Calculated properties

| compound | symmetry | system | method | nearest-neighbor C-As distance (charge state +1) [Å] | off-centre displacement of the C atom at charge +1 [Å] | nearest-neighbor C-As distance (charge state 0) [Å] | off-centre displacement of the C atom at charge 0 [Å] | nearest-neighbor C-As distance (charge state -1) [Å] | off-centre displacement of the C atom at charge -1 [Å] |
|---|---|---|---|---|---|---|---|---|---|
| Al8SbAs7 | F-43m | C-on-Al substitution (CAl), ordered-alloy host, Wyckoff position 16e, coordinated by 3 As and 1 Sb (mean bond length 2.49 Å) | HSE | 2.10 | 0.03 | 2.12 | 0.03 | 2.18 | 0.02 |